Computed values

Formula, Case, Theory, Closest-contact distance between adsorbate H and surface F atoms not bonded to each other [Å], Largest change in d(O–H) from the free to the adsorbed molecule [Å]
"OH adsorbate on a fluorinated α-Al2O3(0001) slab, 15.3 bridging F atoms/nm²", "non-dissociative adsorption, θ = 0.73 nm⁻²", r²SCAN+rVV10, 2.28, 0.000